Calculated properties

compound, space group, system, functional, result
Sc₃Se, -, "thin (001)-oriented layer, about 8 Å thick, with In for the outermost Sc", PBEsol, mean distance to the nearest neighbour 2.790 Å; height between the outermost atoms 7.918 Å; distance from a replaced site to the nearest atom of the rest of the film 3.117 Å
monoclinic NaPSe₃, "C2/m, #12", "(010) surface plane, 7.7 Å film", HSE06, mean distance to the nearest neighbour 2.317 Å; distance between the film's outermost nuclei 7.330 Å; shortest distance between two atoms 2.111 Å
orthorhombic CoGa₂Zr, "Cmcm, #63", "(010) surface plane, 9.4 Å film", r²SCAN, mean distance to the nearest neighbour 2.500 Å; distance between the film's outermost nuclei 7.426 Å; shortest distance between two atoms 2.441 Å
La2Pd3Zn6, P-62m, "(10-10) surface, 13.2 Å film", r²SCAN, mean distance to the nearest neighbour 2.646 Å; distance between the film's outermost nuclei 11.75 Å; shortest distance between two atoms 2.499 Å